We ran DFT-PBE on ordered AlP0.5As0.25Sb0.25 [#25] (6 GPa) and found that its mean electron effective mass is 0.26 electron masses.

We ran DFT-r2SCAN on Sc5In2N7 [I4/mmm] (+2% biaxial strain in the (110) plane) and found that its mean electron effective mass is 0.30 electron masses.

When Li2NbVF6 [#146] (applied [0001]–[11-20] shear of +3.38%) is calculated with DFT (LDA) (remark: doubtful), the mean electron effective mass is 2.16 electron masses.

When Zn5Se2Te3 [R3m] is calculated with DFT-PBE, the mean electron effective mass is 0.08 electron masses.

When YAlN2 [R-3m] (on the lattice of YScN2) is calculated with DFT-PBE, the mean electron effective mass is 0.37 electron masses.

We ran DFT (LDA) on In6AlP7 [#119] and found that its mean electron effective mass is 0.08 electron masses.

We ran DFT-PBEsol on alpha-LiH2N [I-4] (+1.5% shear strain between [001] and [110]) and found that its mean electron effective mass is 0.55 electron masses.

When ordered Ge0.3Si0.7 [#8] (biaxial ε∥ = +1%, (100) plane) is calculated with DFT-PBE, the mean electron effective mass is 0.27 electron masses.